rev-vdW-DF2 predicts that adsorbed Ni(CO)$_{4}$ on NiSi(111) (mixed Ni/Si termination, CO precoverage 6.9 nm⁻²) (A = 1.16 nm²) (remark: the surface itself rearranges) has a longest Ni-C bond length within the adsorbate of 1.82 Å and a longest C-O bond length within the adsorbate of 1.15 Å.